Computed values

Crystal & Space group & Case & Method & Remark & Result \\
\hline
tetragonal Te$_{2}$V$_{3}$ & I4/mmm & isolated sheet, 2L & PBEsol+DMFT & - & largest long-lived d-shell local moment in the paramagnetic state 0.249 Bohr magnetons; largest unscreened (instantaneous) d-shell local moment 1.937 Bohr magnetons; m*/m$_{band}$ 1.301 \\
tetragonal Ge$_{2}$HfTi$_{2}$ & P4/mbm & - & PET-OMAD-S (machine-learned potential) & without LO-TO splitting & highest phonon wavenumber at q = 0 (without LO–TO splitting) 291 1/cm \\
La3Y2Au3 & - & (001) film, about 11 Å thick (on the ordered crystal's own axes), with Sc for the outermost Y & HSE & - & vacuum work function 3.02 eV \\
orthorhombic Cu$_{2}$GeS$_{2}$Te & Imm2 & (100)-oriented surface, film thickness 7.8 Å & LDA & doubtful: it includes the strain energy of another functional's geometry & surface energy σ 0.62 J/m^2 \\
tetragonal YNbO4 & I41/a & (101) surface, 14.0 Å film & HSE12s & - & conduction band minimum below the vacuum level 1.23 eV \\
rhombohedral AgAu$_{3}$Ga$_{4}$O$_{8}$ & R$\bar{3}$m & - & MACE-MPA-0 (machine-learned potential) & - & formation energy -1.31 eV per atom \\
LaRh2B2N & I4/mmm & (100) surface, 7.7 Å film & GGA-PBEsol & - & surface energy σ 2.13 J/m^2 \\
Sc2Te3 & R-3c & (0001) surface, 9.9 Å film & optPBE-vdW & doubtful: it includes the strain energy of another functional's geometry & surface energy σ 0.13 J/m^2 \\